formula & space group & method & result \\
\hline
MgCsH$_3$ & R-3m & HSE06 & calculated least direct gap 4.27 eV \\
vanadyl arsenate & P4/n & PBE & formation energy -1.7 eV per atom \\
Sr$_2$SbI & R-3m & r2SCAN+rVV10 & density 4.48 g/cm³; energy above competing phases 9 meV/atom; cohesive energy 3.61 eV/atom \\
Co$_4$YB$_4$ & P4$_2$/nmc & r2SCAN & density 7.06 g/cm³ \\